First-principles data

| crystal | symmetry | case | theory | remark | result |
|---|---|---|---|---|---|
| diamond cubic Si | Fd-3m | N on Si's site next to interstitial F, charge 0 | r2SCAN meta-GGA | such values missed their lab check; one k-point can split like atoms by about 0.3 eV; the frozen core may make Si's shifts 10 to 20% too large | initial-state Si 2p binding-energy shift from the perfect crystal (one atom 2.0 Å from the defect's centre) 0.85 eV; initial-state Si 2p binding-energy shift from the perfect crystal (mean over 2 atoms 2.2 Å from the defect's centre) 0.78 eV; initial-state Si 2p binding-energy shift from the perfect crystal (one atom 2.8 Å from the defect's centre) 0.56 eV; initial-state Si 2p binding-energy shift from the perfect crystal (mean over 2 atoms 3.5 Å from the defect's centre) 0.15 eV; initial-state Si 2p binding-energy shift from the perfect crystal (one atom 3.6 Å from the defect's centre) 0.16 eV; initial-state Si 2p binding-energy shift from the perfect crystal (one atom 3.9 Å from the defect's centre, the lower in value of 2 sorts there) -0.19 eV |
| α-quartz SiO2 | P3221 | nearest-neighbor Ge_Si–Ga_Si pair, charge -1 | r2SCAN meta-GGA | such values missed their lab check | initial-state Si 2p binding-energy shift from the perfect crystal (one atom 4.1 Å from the defect's centre) -1.28 eV; initial-state O 1s binding-energy shift from the perfect crystal (one atom 4.4 Å from the defect's centre) -0.85 eV; initial-state Si 2p binding-energy shift from the perfect crystal (one atom 4.5 Å from the defect's centre) -0.70 eV |
| 4H-SiC | P63mc | O on C's site next to O on C's site, 4H polytype, charge +2, on the C site with 4 Si at 1.88 to 1.90 Å | r2SCAN meta-GGA | such values missed their lab check; the frozen core may make Si's shifts 10 to 20% too large | initial-state Si 2p binding-energy shift from the perfect crystal (one atom 3.9 Å from the defect's centre) 0.33 eV |
| β-Si3N4 | P63/m | nearest-neighbor v_N–P_Si pair, charge +2, on the N site with 3 Si at 1.73 to 1.74 Å | r2SCAN meta-GGA | such values missed their lab check; the frozen core may make Si's shifts 10 to 20% too large | initial-state Si 2p binding-energy shift from the perfect crystal (one atom 2.2 Å from the defect's centre) 1.56 eV; initial-state Si 2p binding-energy shift from the perfect crystal (one atom 3.1 Å from the defect's centre) 0.98 eV; initial-state Si 2p binding-energy shift from the perfect crystal (one atom 3.2 Å from the defect's centre, the lower in value of 2 sorts there) 0.98 eV; initial-state Si 2p binding-energy shift from the perfect crystal (one atom 3.2 Å from the defect's centre, the higher in value of 2 sorts there) 1.37 eV; initial-state Si 2p binding-energy shift from the perfect crystal (one atom 3.5 Å from the defect's centre) 0.92 eV; initial-state Si 2p binding-energy shift from the perfect crystal (one atom 3.7 Å from the defect's centre) 0.96 eV |